Compound; Case; Functional; Remark; Result
Pd at the coincidence interface of Cu(111) with Ti-terminated TiN(111); most stable interstitial site, one solute atom per 0.66 nm², matched at 4:3 surface cells, rotated by 30°, TiN strained by -2.4% and -2.4%; DFT (r2SCAN); "not checked against measurements; an idealized interface, with no sites tried inside the TiN"; energy of the segregated solute minus that of the solute on a substitutional site in bulk Cu 1.21 eV
Si at the coincidence interface of Cu(111) with Si-terminated 3C-SiC(111); substituting on the most compressed Cu site, one solute atom per 0.72 nm², matched at 13:9 surface cells, rotated by 13.9°, SiC strained by -1.4% and -1.4%; DFT (r2SCAN); "not checked against measurements; an idealized interface, with no sites tried inside the SiC"; energy of the segregated solute minus that of the solute on a substitutional site in bulk Cu -0.02 eV
Ag at the Σ11 (332)[1-10] symmetric tilt grain boundary in fcc Cu; substituting for Cu 1.4 Å from the boundary plane, one solute atom per 1.20 nm²; DFT (r2SCAN); this method missed its lab check; energy of the segregated solute minus that of the solute on a substitutional site in bulk Cu -0.07 eV
interfacial In in the coincidence cell of Cu(111) on Ta-terminated trigonal Ta2N(0001); solute coverage 1 atom per 0.72 nm², 13:9 coincidence cell, 13.9° rotation, Ta2N strained -1.2% and -1.2%; DFT (r2SCAN); "not checked against measurements; an idealized interface, with no sites tried inside the Ta2N"; lowest segregation energy, referenced to a substitutional site in bulk Cu (negative values favour segregation) -0.24 eV
Bi at the coincidence interface of Cu(111) with N-terminated WC-type TaN(0001); substituting for Cu 0.8 Å from the interface plane, one solute atom per 0.66 nm², matched at 4:3 surface cells, rotated by 30°, TaN strained by -0.6% and -0.6%; DFT (r2SCAN); "not checked against measurements; an idealized interface, with no sites tried inside the TaN"; energy of the segregated solute minus that of the solute on a substitutional site in bulk Cu 0.79 eV
Ag at the coincidence interface of Cu(111) with bcc Ta(110); substituting on the most open Cu site, one solute atom per 0.78 nm², matched at 14:10 surface cells, rotated by 10.2°, Ta strained by 3.1% and -2.7%; DFT (r2SCAN); "not checked against measurements; an idealized interface, with no sites tried inside the Ta"; energy of the segregated solute minus that of the solute on a substitutional site in bulk Cu -0.14 eV
Ta at the coincidence interface of Cu(111) with β-Si3N4(0001); substituting on the most compressed Cu site, one solute atom per 0.50 nm², matched at 9:1 surface cells, rotated by 0°, Si3N4 strained by -0.3% and -0.3%; DFT (r2SCAN); "not checked against measurements; an idealized interface, with no sites tried inside the Si3N4"; energy of the segregated solute minus that of the solute on a substitutional site in bulk Cu 0.18 eV
Ag at the Cu(111)/Al-terminated wurtzite AlN(0001) coincidence interface; solute replacing the most open Cu atom, one per 0.72 nm², 13:9 surface-cell coincidence, 13.9° rotation, strain on AlN -2.2% and -2.2%; DFT (r2SCAN); "not checked against measurements; an idealized interface, with no sites tried inside the AlN"; energy of the segregated solute minus that of the solute on a substitutional site in bulk Cu -0.27 eV